Crystal  System  Theory  Remark  Result
single N-for-O substitution in an amorphous oxide with cation composition In:Ga:Zn = 5:1:3  O site with Zn–O = 1.99 Å and In–O = 2.05, 2.09 Å before defect formation  DFT-HSE06  a learned potential made the glass; not checked against measurements, and a related check on crystals missed; a single hole may be bound too weakly; one site in one model  (+/0) thermodynamic transition level below the conduction band edge 1.15 eV; (0/-) thermodynamic transition level below the conduction band edge -0.12 eV; (+/0) thermodynamic transition level above the valence band edge 0.95 eV; (0/-) thermodynamic transition level above the valence band edge 2.22 eV
amorphous InGaZnO4 generated with a cooling rate of 3 K/ps  O atom (bonded to 1 In and 1 Ga at 1.77 to 2.01 Å), melt-quench model no. 7, without defects  HSE06 on r²SCAN geometries  such values missed their lab check; a learned potential made the glass  ¹⁷O C_Q 5.10 MHz